Simulation summary

Formula  Symmetry  Case  expt.  Theory  Remark  Result
PbRuO3  Pm-3m  -  -  MACE-MPA-0 (machine-learned potential)  -  lowest ω_opt(Γ) (< 0 if imaginary) -52.18 1/cm
hcp Cu  P63/mmc  -  -  r²SCAN  -  lowest ω_opt(Γ) (< 0 if imaginary) 113.8 1/cm
AlGa2ScO6  R3, #146  -0.75% biaxial strain in the (0001) plane  -  GGA-PBEsol  -  lowest ω_opt(Γ) (< 0 if imaginary) 174.2 1/cm; ⟨ε∞⟩ 4.214; n_avg (long-wavelength limit, mean over directions) 2.053; birefringence Δn (ne − no) -0.049
ordered Sn0.1Si0.4Ge0.5  I-4, #82  -  -  PET-MAD-S 1.6 (machine-learned potential)  -  lowest ω_opt(Γ) (< 0 if imaginary) 97.85 1/cm
TaSi2  I4/mmm  -  -  GGA-PBE  doubtful: differences from other cells or methods may come from unequal k-meshes, smearings or other settings  lowest ω_opt(Γ) (< 0 if imaginary) 260.4 1/cm
B5P4Sb  Imm2, #44  -  -  PET-MAD-S 1.6 (machine-learned potential)  -  lowest ω_opt(Γ) (< 0 if imaginary) 146.3 1/cm
Sc2H3Br3  R32  -  -  vdW-DF-cx  -  lowest ω_opt(Γ) (< 0 if imaginary) 102.0 1/cm
tausonite (strontium titanium trioxide)  -  at 12 GPa  SrTiO3 (Pm-3m) at ambient pressure: refractive index = 2.417 (at 580 nm); SrTiO3 (perovskite, Pm-3m) at ambient pressure: electronic permittivity = 5.2; SrTiO3 (phase not stated) at ambient pressure: size of the birefringence = 0.001 (single crystal, 99% 18O-substituted, ferroelectric, approximate low-temperature maximum, zero field, rotating analyzer)  GGA-PBEsol  -  lowest ω_opt(Γ) (< 0 if imaginary) 115.2 1/cm; ⟨ε∞⟩ 6.216; n_avg (long-wavelength limit, mean over directions) 2.493; birefringence Δn (ne − no) 0.000